Computed values

formula & space group & system & theory & remark & result \\
\hline
4H-SiC & - & C–N defect pair (C_Si–N_C), 4H polytype, charge 0, spin 1/2, on the hexagonal site of C and the quasi-cubic site of Si, about Cs symmetry, nucleus: Si with 4 C at 1.87 to 1.90 Å, 2.66 Å from the atom with the most spin, mean of 2 alike & PBEsol on HSE06 geometries & - & net unpaired spin inside the atomic Voronoi polyhedron 0.038 electrons \\
diamond cubic Si & #227 & S–Se defect pair (S_Si–Se_Si), charge +1, spin 1/2, about C3v symmetry, nucleus: Si with 1 S at 2.29 Å and 3 Si at 2.33 to 2.36 Å, with the most spin, mean of 3 alike & DD-PBE0 on HSE06 geometries & probably depends on the cell's size; sensitive to the k-mesh & net unpaired spin inside the atomic Voronoi polyhedron 0.055 electrons \\
HfZrO4 & Pc & Al on Hf's site next to F on O's site, polar orthorhombic phase, Hf and Zr in alternate (001) planes, charge -1, spin 1/2, on the O site with 2 Hf and 1 Zr at a mean 2.11 Å, about C1 symmetry, nucleus: Zr with 7 O at 2.04 to 2.30 Å, 3.55 Å from the atom with the most spin & DD-PBE0 on HSE06 geometries & - & net unpaired spin inside the atomic Voronoi polyhedron 0.007 electrons \\
HfO2 & Pca21 & W on Hf's site, charge -1, spin 3/2, about C1 symmetry, nucleus: Hf with 7 O at 2.05 to 2.27 Å, 3.4 Å from the atom with the most spin & HSE06 hybrid DFT & the electron may be partly the host's own & net unpaired spin inside the atomic Voronoi polyhedron 0.010 electrons; s-orbital spin population in the atom's PAW sphere 0.001 electrons; d contribution to the site's PAW-sphere spin magnetisation 0.009 electrons \\
beta-Si3N4 & P63/m & vanadium (V, which isn't a vacancy) on Si's site, charge -2, spin 3/2, about Cs symmetry, nucleus: Si with 4 N at 1.66 to 1.75 Å, 3.18 Å from the atom with the most spin, mean of 2 alike & r2SCAN on HSE06 geometries & - & net unpaired spin inside the atomic Voronoi polyhedron 0.012 electrons \\